| formula | space group | case | measured | method | result |
|---|---|---|---|---|---|
| Cu₃Ni₇ | R3̄m, no. 166 | - | - | DFT-r2SCAN | elastic shear modulus 88 GPa; Young's modulus of elasticity 231 GPa |
| WNa₂Te₄O₁₂ | C2/c, no. 15 | - | - | r²SCAN+rVV10 | bulk modulus B 49 GPa |
| PtScSi | Pnma, no. 62 | - | - | r²SCAN+rVV10 | crystal density 9.03 g/cm3; signed distance to the hull of all other phases (positive above) -55 meV/atom; E_coh per atom 6.32 eV/atom; density of states at the Fermi energy 0.35 per eV per atom |
| Bi₂PtPd (101̄0) surface | P3̄m1, no. 164 | - | - | DFT-r2SCAN | E_vac − E_F 4.2 eV |
| HfZrO4 | P-1 | - | - | DFT-r2SCAN | volume per atom 12 Å³/atom |
| Li2ZnSnS4 | I-4 | - | Li2ZnSnS4 (phase not stated): density 3.173 g/cm³ (calculated from X-ray cell) | DFT-r2SCAN | crystal density 3.17 g/cm3; signed distance to the hull of all other phases (positive above) -18 meV/atom; E_coh per atom 3.52 eV/atom |
| AlSiCN | Pmn21 | - | - | DD-r²SCANH | calculated energy band gap 4.6 eV |
| Pt₂CoV | P4/mmm, no. 123 | - | - | DFT-r2SCAN | elastic shear modulus 127 GPa; Young's modulus of elasticity 318 GPa |
| RhMn₄S₈ | C2/m, no. 12 | - | - | DFT-r2SCAN | elongation of the crystal's equilibrium form 1.37; flatness of the Wulff polyhedron 1.07; percentage of total facet area from the dominant form in the equilibrium morphology 70 %; Wulff-shape surface energy Σγ_hkl A_hkl/ΣA_hkl 0.43 J/m2; formation energy of a 5-nanometer particle -0.728 eV/atom; equilibrium morphology sphericity 0.82 |
| Pt6As | P4/mmm | - | - | DFT-r2SCAN | volume per atom 16 Å³/atom |
| Th₄SiS₃ | I4/mmm, no. 139 | - | - | r²SCAN+rVV10 | elastic shear modulus 46 GPa; Young's modulus of elasticity 121 GPa |
| Ag6AuSn | Pmm2 | (100) surface | - | r²SCAN+rVV10 | γ_surf 1.1 J/m2 |